Computed values

According to r2SCAN, intermetallic ZrMnAl$_5$ [No. 123] has a mean Bader atomic volume of zirconium of 16.1 Å^3, a mean Bader atomic volume of manganese of 25.6 Å^3 and a mean Bader atomic volume of aluminum of 15.1 Å^3.
According to r2SCAN, intermetallic Ta$_5$W [No. 65] has a mean Bader atomic volume of tantalum of 17.1 Å^3 and a mean Bader atomic volume of tungsten of 20.1 Å^3.
At the r2SCAN level, the hafnium gallium boride Hf$_6$Ga$_2$B [No. 189] shows a mean Bader atomic volume of hafnium of 17.5 Å^3, a mean Bader atomic volume of gallium of 22.8 Å^3 and a mean Bader atomic volume of boron of 16.2 Å^3.
At the r2SCAN level, tin(II) chloride phosphate [No. 40] shows a mean Bader atomic volume of tin of 22.4 Å^3, a mean Bader atomic volume of phosphorus of 2.8 Å^3, a mean Bader atomic volume of oxygen of 15.9 Å^3 and a mean Bader atomic volume of chlorine of 30.3 Å^3.
According to r2SCAN, Sc4GeCBi [Cmcm] has a mean Bader atomic volume of scandium of 11.9 Å^3, a mean Bader atomic volume of germanium of 37.7 Å^3, a mean Bader atomic volume of carbon of 16.4 Å^3 and a mean Bader atomic volume of bismuth of 41.1 Å^3.
At the r2SCAN level, CoPt2S4 [Imma] shows a mean Bader atomic volume of cobalt of 9.3 Å^3, a mean Bader atomic volume of platinum of 18.8 Å^3 and a mean Bader atomic volume of sulfur of 17.4 Å^3.
According to r2SCAN+rVV10, C$_5$H$_{13}$ClN$_2$O$_2$S [No. 11] has a mean Bader atomic volume of carbon of 8.3 Å^3, a mean Bader atomic volume of hydrogen of 5.3 Å^3, a mean Bader atomic volume of oxygen of 18.3 Å^3, a mean Bader atomic volume of nitrogen of 11.0 Å^3, a mean Bader atomic volume of sulfur of 5.6 Å^3 and a mean Bader atomic volume of chlorine of 33.9 Å^3.
According to r2SCAN, intermetallic Sr$_5$AuIn$_4$ [No. 123] has a mean Bader atomic volume of strontium of 21.4 Å^3, a mean Bader atomic volume of gold of 39.5 Å^3 and a mean Bader atomic volume of indium of 43.8 Å^3.
At the r2SCAN level, the strontium magnesium germanide SrMg$_4$Ge$_2$ [No. 136] shows a mean Bader atomic volume of strontium of 20.8 Å^3, a mean Bader atomic volume of magnesium of 9.5 Å^3 and a mean Bader atomic volume of germanium of 48.0 Å^3.
According to r2SCAN, Y2VNi9 [P4/mmm] has a mean Bader atomic volume of yttrium of 12.7 Å^3, a mean Bader atomic volume of vanadium of 9.3 Å^3 and a mean Bader atomic volume of nickel of 13.3 Å^3.
At the r2SCAN+U+rVV10 level, TlCuMnCl6 [C2] shows a mean Bader atomic volume of thallium of 31.5 Å^3, a mean Bader atomic volume of copper of 10.8 Å^3, a mean Bader atomic volume of manganese of 9.7 Å^3 and a mean Bader atomic volume of chlorine of 29.6 Å^3.
At the r2SCAN+rVV10 level, Ac2 I2 S1 [No. 166] shows a mean Bader atomic volume of actinium of 27.9 Å^3, a mean Bader atomic volume of sulfur of 29.8 Å^3 and a mean Bader atomic volume of iodine of 49.6 Å^3.
At the r2SCAN level, Ba5Ge2 [C2/c] shows a mean Bader atomic volume of barium of 38.0 Å^3 and a mean Bader atomic volume of germanium of 54.2 Å^3.
According to r2SCAN+U, the calcium magnesium chromium oxide CaMg$_{14}$CrO$_{16}$ [No. 47] has a mean Bader atomic volume of calcium of 9.7 Å^3, a mean Bader atomic volume of magnesium of 4.6 Å^3, a mean Bader atomic volume of chromium of 9.3 Å^3 and a mean Bader atomic volume of oxygen of 14.2 Å^3.
At the r2SCAN+rVV10 level, In3SiF7 [Cm] shows a mean Bader atomic volume of indium of 27.6 Å^3, a mean Bader atomic volume of silicon of 2.3 Å^3 and a mean Bader atomic volume of fluorine of 14.0 Å^3.
At the r2SCAN level, Ca2MgGe2 [P4/mbm] shows a mean Bader atomic volume of calcium of 15.0 Å^3, a mean Bader atomic volume of magnesium of 13.4 Å^3 and a mean Bader atomic volume of germanium of 38.4 Å^3.